Calculated properties

reactant adduct of the vapor-phase abstraction step HfI4 + SiCl3 → HfI3 + SiCl3I, doublet by ωB97X-D3(BJ) => Hf–I distance (bond broken in the reaction) 2.65 angstrom, Hf-I MBO (bond broken on reaction) 1.20, distance between the Si and I atoms that become bonded in the reaction 3.43 angstrom, Mayer bond order of the new Si–I bond made by the reaction 0.10